{"formula": "CuAu₅Si", "sg": "P4/mmm", "xc": "r2SCAN", "Drude plasma frequency [eV]": 7.11, "rms band velocity at the Fermi level [×10⁵ m/s]": 10.5, "figure of merit ρ0λ [×10⁻¹⁶ Ω m²]": 10.9, "ωp,min [eV]": 7.08, "largest principal plasma frequency [eV]": 7.18, "product of bulk resistivity and mean free path (ρ0λ) along the optimal axis [×10⁻¹⁶ Ω m²]": 10.8}
{"formula": "Hf₄Fe₅Al", "sg": "P4/mmm", "xc": "r2SCAN", "free-carrier plasma energy without interband screening [eV]": 3.16, "minimum Drude plasma frequency over polarization directions [eV]": 1.38, "lowest plasmon frequency [eV]": 18.85, "solar absorptivity of the opaque material [%]": 46, "visible transmittance T_vis at a film thickness of 10 nm [%]": 23, "spectral width of the hyperbolic regime [eV]": 0.00}
{"formula": "PrTbH₂I₄", "sg": "P6̄m2", "xc": "r2SCAN+rVV10", "density-of-states mass of conduction electrons [m0]": 4.2, "300 K effective density of conduction-band states NC [cm⁻³]": 2.2e+20, "gap to the next-higher conduction band [eV]": 0.34, "hole effective mass mp* [m0]": 1.7, "density of states effective mass of holes [m0]": 2.4, "effective density of states for holes at room temperature [cm⁻³]": 9.4e+19}
{"formula": "Mn2NiPtN", "sg": "P4/mmm", "xc": "r2SCAN", "ρλ figure of merit along the worst transport axis [×10⁻¹⁶ Ω m²]": 22.4}
{"formula": "SrMg₁₄MnO₁₆", "sg": "Pmmm", "xc": "r2SCAN+U", "net magnetization [μB/atom]": 0.00}
{"formula": "C₈H₁₂N₂S₂Zn₂", "sg": "Cmc2₁", "xc": "r2SCAN+rVV10", "2p-projected electron count per N site in the occupied bands": 4.0, "N 2p-band center vs. VBM (occupied states) [eV]": -5.79, "1s-projected electron count per H site in the occupied bands": 0.6, "H 1s-band center vs. VBM (occupied states) [eV]": -6.20, "3d-projected electron count per Zn site in the occupied bands": 10, "Zn 3d-band center vs. VBM (occupied states) [eV]": -5.42}
{"formula": "Cs₂KAlSb₂", "sg": "Ibam", "xc": "r2SCAN+rVV10", "ΔEf [eV per atom]": -0.62}
{"formula": "FrEuSb", "sg": "P4/nmm", "xc": "r2SCAN+rVV10", "nearest-neighbour bond length d(Eu–Sb) [Å]": 3.26, "nearest-neighbour bond length d(Fr–Sb) [Å]": 3.92}
{"formula": "ScZrSn", "sg": "P4/nmm", "xc": "r2SCAN", "Sc 3d partial density of states at the Fermi level per eV per Sc atom": 0.50, "Zr 4d partial density of states at the Fermi level per eV per Zr atom": 0.82, "Sn 5s partial density of states at the Fermi level per eV per Sn atom": 0.005, "Sn 5p partial density of states at the Fermi level per eV per Sn atom": 0.18}
{"formula": "Sc2NiAl", "sg": "P4/mmm", "xc": "r2SCAN", "nearest-neighbour bond length d(Sc–Ni) [Å]": 2.73, "nearest-neighbour bond length d(Sc–Al) [Å]": 2.94}
{"formula": "ScCu₂Ge₂", "sg": "I4/mmm", "xc": "r2SCAN", "calculated VBM–CBM gap [eV]": 0.00}
{"formula": "Sr5Te4Se", "sg": "I4/mmm", "xc": "r2SCAN + SOC", "magnitude of the valence-band spin splitting [meV]": 0.00, "valence-band spin-splitting coefficient α [eV Å]": 0.00, "spin-orbit-induced spin splitting in the conduction band [meV]": 0.00, "k-linear conduction-band spin-splitting coefficient [eV Å]": 0.00}